First-principles data

crystal, case, method, remark, result
gaseous InH2(OEt), name: ethoxodihydridoindium, binary-encounter-Bethe (BEB) theory on Hartree-Fock orbitals with an ωB97M-V threshold, this method missed its lab check, total electron-impact ionization cross section at the peak 11.7 Å²
gaseous GeCl2(py), name: dichloro(pyridine)germanium, binary-encounter-Bethe (BEB) theory on G0W0 levels//ωB97X-D3(BJ), this method missed its lab check, total electron-impact ionization cross section at the peak 24.1 Å²
gaseous InFCl, name: chlorofluoroindium, binary-encounter-Bethe (BEB) theory on Hartree-Fock orbitals with an ωB97M-V threshold, this method missed its lab check, total electron-impact ionization cross section at the peak 7.66 Å²
gaseous P(OH)(OiPr)2, name: hydroxydiisopropoxyphosphine, binary-encounter-Bethe (BEB) theory on Hartree-Fock orbitals with an ωB97M-V threshold, this method missed its lab check, total electron-impact ionization cross section at the peak 22.5 Å²
gaseous GeBrI, name: bromoiodogermylene, binary-encounter-Bethe (BEB) theory on Hartree-Fock orbitals with an ωB97M-V threshold, this method missed its lab check, total electron-impact ionization cross section at the peak 13.0 Å²
gaseous InFI, name: fluoroiodoindium, binary-encounter-Bethe (BEB) theory on G0W0 levels//ωB97X-D3(BJ), this method missed its lab check, total electron-impact ionization cross section at the peak 10.6 Å²
gaseous GeMe2, name: dimethylgermanium, binary-encounter-Bethe (BEB) theory on Hartree-Fock orbitals with an ωB97M-V threshold, this method missed its lab check; a structure keeps a stray imaginary mode, total electron-impact ionization cross section at the peak 10.0 Å²
gaseous GaMe(NHMe), name: methyl(methylamido)gallium, binary-encounter-Bethe (BEB) theory on G0W0 levels//ωB97X-D3(BJ), this method missed its lab check, total electron-impact ionization cross section at the peak 12.6 Å²
gaseous SO3, name: sulfur trioxide, binary-encounter-Bethe (BEB) theory on G0W0 levels//ωB97X-D3(BJ), this method missed its lab check, total electron-impact ionization cross section at the peak 6.53 Å²
gaseous MoCpH(CO)3, name: tricarbonyl(cyclopentadienyl)hydridomolybdenum, binary-encounter-Bethe (BEB) theory on G0W0 levels//ωB97X-D3(BJ), not checked against measurements, total electron-impact ionization cross section at the peak 26.9 Å²; energy of the electron-impact ionisation cross-section maximum 78 eV
gaseous GeClI, name: chloroiodogermylene, binary-encounter-Bethe (BEB) theory on G0W0 levels//ωB97X-D3(BJ), this method missed its lab check, total electron-impact ionization cross section at the peak 12.9 Å²
gaseous TeO2Cl, name: chlorodioxotellurium, binary-encounter-Bethe (BEB) theory on Hartree-Fock orbitals with an ωB97M-V threshold, this method missed its lab check, total electron-impact ionization cross section at the peak 9.14 Å²
gaseous Al(hfac), name: (hexafluoroacetylacetonato)aluminium, binary-encounter-Bethe (BEB) theory on Hartree-Fock orbitals with an ωB97M-V threshold, this method missed its lab check, total electron-impact ionization cross section at the peak 17.2 Å²
gaseous RhH, name: rhodium monohydride, binary-encounter-Bethe (BEB) theory on G0W0 levels//ωB97X-D3(BJ), not checked against measurements, total electron-impact ionization cross section at the peak 7.79 Å²; energy of the electron-impact ionisation cross-section maximum 69 eV
gaseous Rh(OAc)3, name: tris(acetato)rhodium, binary-encounter-Bethe (BEB) theory on G0W0 levels//ωB97X-D3(BJ), not checked against measurements, total electron-impact ionization cross section at the peak 29.8 Å²; energy of the electron-impact ionisation cross-section maximum 86 eV
gaseous AlEtCl2, name: dichloro(ethyl)aluminium, binary-encounter-Bethe (BEB) theory on Hartree-Fock orbitals with an ωB97M-V threshold, this method missed its lab check, total electron-impact ionization cross section at the peak 14.1 Å²
gaseous Nb(NMe2)2, name: bis(dimethylamido)niobium, binary-encounter-Bethe (BEB) theory on G0W0 levels//ωB97X-D3(BJ), not checked against measurements, total electron-impact ionization cross section at the peak 25.1 Å²; energy of the electron-impact ionisation cross-section maximum 68 eV
gaseous SiMe(OSiH3), name: methyl(siloxo)silicon, binary-encounter-Bethe (BEB) theory on Hartree-Fock orbitals with an ωB97M-V threshold, this method missed its lab check, total electron-impact ionization cross section at the peak 11.5 Å²
gaseous V(SH), name: (sulfanyl)vanadium, binary-encounter-Bethe (BEB) theory on G0W0 levels//ωB97X-D3(BJ), not checked against measurements, total electron-impact ionization cross section at the peak 9.93 Å²; energy of the electron-impact ionisation cross-section maximum 62 eV
gaseous HfCl(OH), name: chloro(hydroxo)hafnium, binary-encounter-Bethe (BEB) theory on G0W0 levels//ωB97X-D3(BJ), not checked against measurements; the spin-orbit correction may lower a closed shell slightly too much, total electron-impact ionization cross section at the peak 11.0 Å²; energy of the electron-impact ionisation cross-section maximum 64 eV
gaseous Nb(SiMe3)F4, name: tetrafluoro(trimethylsilyl)niobium, binary-encounter-Bethe (BEB) theory on Hartree-Fock orbitals with an ωB97M-V threshold, not checked against measurements, total electron-impact ionization cross section at the peak 18.1 Å²; energy of the electron-impact ionisation cross-section maximum 90 eV
gaseous Hf(MeCp)Me, name: methyl(methylcyclopentadienyl)hafnium, binary-encounter-Bethe (BEB) theory on G0W0 levels//ωB97X-D3(BJ), not checked against measurements; spin-contaminated, total electron-impact ionization cross section at the peak 25.0 Å²; energy of the electron-impact ionisation cross-section maximum 65 eV
gaseous ZnI2, name: zinc diiodide, binary-encounter-Bethe (BEB) theory on G0W0 levels//ωB97X-D3(BJ), this method missed its lab check, total electron-impact ionization cross section at the peak 13.6 Å²
gaseous As(SMe)3, name: tris(methanethiolato)arsine, binary-encounter-Bethe (BEB) theory on G0W0 levels//ωB97X-D3(BJ), this method missed its lab check, total electron-impact ionization cross section at the peak 26.4 Å²